Formula, Symmetry, System, Method, Remark, Result
Y3AuZn2 (11-20) surface, No. 164, 7.5 Å film, r2SCAN+SOC, doubtful: it includes the strain energy of another functional's geometry, surface formation energy 1.15 J/m2
Ta5Ru3, P4/mmm, "Sc substituting for Ta (site 3 of 3), 1 in 20", PBEsol, -, energy of substitution -0.65 eV
V3Mo (110) surface, No. 225, 8.5 Å film, HISS, -, mean density of states in a window of roughly ±0.2 eV centred on E_F 0.770 states/eV per atom
Ti4VGa3 (100) surface, No. 140, 10.0 Å film, r2SCAN, doubtful, surface formation energy 2.27 J/m2
Ti5Nb, Amm2, "(010) surface, 9.8 Å film", MS0, -, WF 3.32 eV
Mg2NiCu, No. 225, "Ir_{Cu} defect, 1 in 8", optB88-vdW, -, mean density of states in a window of roughly ±0.4 eV centred on E_F 0.450 states/eV per atom
PtB, I4/mmm, "(100) surface, 3.8 Å film", r2SCAN+D3(BJ)-ATM+SOC, doubtful, mean density of states in a window of roughly ±0.2 eV centred on E_F 0.449 states/eV per atom
Nb8Mn (100) surface, No. 139, 4.8 Å film, optPBE-vdW, doubtful: it includes the strain energy of another functional's geometry, surface formation energy 2.43 J/m2
PtPdNi2, R-3m, "(11-20) surface, 6.6 Å film", EAM (force field), -, surface formation energy 1.93 J/m2
BaVNiP2, No. 119, -, r2SCAN, -, softest optical mode frequency at q = 0 (negative if unstable) 85.55 cm-1
Mg6SSe5, C2/m, -, GAM, -, low-frequency dielectric constant 35.6
Rh5Pd (110) surface, No. 123, 7.6 Å film, HSE06, doubtful: it includes the strain energy of another functional's geometry, surface formation energy 2.54 J/m2
Sr2Cu3Al6, P31m, "neutral Al-on-Cu antisite, 33-atom cell, from the pure elements", r2SCAN+rVV10, -, formation energy 0.06 eV
dinickel germanide, No. 194, "Mn_{Ge} defect, 1 in 12", PET-OMat-S (machine-learned potential), -, energy of substitution 0.76 eV
MgHgSi2As4, No. 82, "Ga_{Si} defect (site 2 of 2), 1 in 16", PBEsol+D3(BJ), doubtful: it includes the strain energy of another functional's geometry, energy of substitution 0.39 eV
Pb2SnSSe2 (010) surface, No. 44, 12.0 Å film, r2SCAN, -, VBM depth below vacuum 4.51 eV
Cr2ZrS4 (001) surface, No. 12, 5.4 Å film, LDA+SOC, -, theoretical electronic band gap 0.00 eV
VIr7, Fm-3m, "neutral V vacancy, 32-atom cell, Ir-rich", r2SCAN+D3(BJ), doubtful, formation energy 1.22 eV
AgPd3Zn2Si4, No. 5, -, PET-OMAD-S (machine-learned potential), -, formation energy from the elements -0.26 eV per atom
Sn3Se3S, No. 11, "two-dimensional crystal, 2 layers", rVV10, -, theoretical electronic band gap 0.24 eV
Fe2Co5, No. 12, -, HSE06, -, mean density of states in a window of roughly ±0.4 eV centred on E_F 0.365 states/eV per atom; near-E_F spin polarization -42.26 %; largest local magnetic moment (spin contribution) 3.043 μB
Hf2Co3Al (10-10) surface, No. 194, 13.0 Å film, HSE06, "doubtful: the cells may be in different spin or electronic states, so their differences needn't come from the stated change", WF 3.79 eV
Zn2NI (001) surface, No. 62, 11.8 Å film, LDA, -, VBM depth below vacuum 6.35 eV
Rb2FeF5, No. 123, "V_{F}× defect (2-fold site), 32-atom cell, from the pure elements", PBEsol, not the ground state, formation energy 3.79 eV
LiYW2O8, P2/c, "neutral Li vacancy, 48-atom cell", r2SCAN+D3(BJ), -, theoretical largest energy gap near the Fermi level 3.791 eV; theoretical energy of the lowest unoccupied state relative to the highest occupied state 0.000 eV
TiPd4Al3 (11-20) surface, No. 166, 8.7 Å film, WC, -, WF 4.39 eV
TaNbCo5Ni, No. 123, "Nb_{Co}× defect (next to 6 Co, 2 Nb, 2 Ni and 2 Ta), 32-atom cell, from the pure elements", MACE-MPA-0 (machine-learned potential), -, formation energy 1.48 eV
Co2Ni2GeSi3, No. 6, -, mBEEF, -, mean density of states in a window of roughly ±0.4 eV centred on E_F 0.298 states/eV per atom
PdCuZnAl, No. 99, -, MACE-MPA-0 (machine-learned potential), -, formation energy from the elements -0.45 eV per atom
BaCu2O2, No. 141, "Pb_{Cu} defect, 1 in 12", HSE06, -, theoretical energy of the lowest unoccupied state relative to the highest occupied state 0.000 eV
NiCu5Al4, No. 8, -, r2SCAN, -, shortest interatomic distance d_min 2.318 Å
Y4ZnSe3, No. 139, "V_{Zn}× defect, 32-atom cell", r2SCAN, -, average outward displacement of the defect's nearest neighbors 0.101 Å; largest displacement of a host atom 0.117 Å